Calculated properties

DD-r²SCAN predicts that the complex formed by a Ti-on-Hf substitution and H at an interstitial site in monoclinic hafnium oxide [P2$_1$/c] (total spin moment of 0 μB in the -1 charge state and 1 μB in the -2 charge state, with a metastable structure in the -2 charge state) (remark: one charge is never the lowest (negative U); the pair isn't bound at some charges; such values missed their lab check) has a vertical luminescence energy for conduction-band electron capture, initial defect charge -1 of 0.59 eV and an E$_{abs}$ for electron photoemission to the conduction band from q = -2 (vertical) of 3.08 eV.

HSE06 gives the complex formed by a F-on-O substitution and a vacant O site in α-quartz silica [P3$_2$21] (total spin moment of 1 μB in the +2 charge state and 0 μB in the +1 charge state, with a metastable structure in the +1 charge state) (remark: one charge is never the lowest (negative U); the pair isn't bound at some charges; such energies were too low in their lab check) a vertical luminescence energy for conduction-band electron capture, initial defect charge +2 of 3.51 eV, an E$_{abs}$ for electron photoemission to the conduction band from q = +1 (vertical) of 7.05 eV, a vertical emission energy for radiative capture of a hole by the defect in charge state +1 of 0.77 eV and a vertical valence-band-to-defect transition energy, initial charge +2 of 4.32 eV.

HSE06 predicts that a Mg-on-Si substitution in 3C-silicon carbide (total spin moment of 2 μB in the 0 charge state and 1 μB in the -1 charge state) (remark: such energies were too low in their lab check) has a vertical luminescence energy for conduction-band electron capture, initial defect charge 0 of 1.05 eV, an E$_{abs}$ for electron photoemission to the conduction band from q = -1 (vertical) of 1.73 eV, a vertical emission energy for radiative capture of a hole by the defect in charge state -1 of 0.49 eV and a vertical valence-band-to-defect transition energy, initial charge 0 of 1.18 eV.

HSE06 predicts that a Pt-on-Al substitution in alpha-alumina (total spin moment of 1 μB in the 0 charge state and 2 μB in the -1 charge state) (remark: such energies were too low in their lab check) has a vertical luminescence energy for conduction-band electron capture, initial defect charge 0 of 1.62 eV, an E$_{abs}$ for electron photoemission to the conduction band from q = -1 (vertical) of 4.98 eV, a vertical emission energy for radiative capture of a hole by the defect in charge state -1 of 3.13 eV and a vertical valence-band-to-defect transition energy, initial charge 0 of 6.49 eV.

DD-r²SCAN predicts that a N-on-O substitution in baddeleyite (zirconia) (O site surrounded by 3 Zr atoms averaging 2.09 Å away, m$_{tot}$(q = 0) = 1 μB, m$_{tot}$(q = -1) = 0 μB, q = -1 not in its ground-state configuration) (remark: one charge is never the lowest (negative U); the host also self-traps holes; such values missed their lab check) has a vertical emission energy for radiative capture of a hole by the defect in charge state -1 of 1.32 eV and a vertical valence-band-to-defect transition energy, initial charge 0 of 3.70 eV.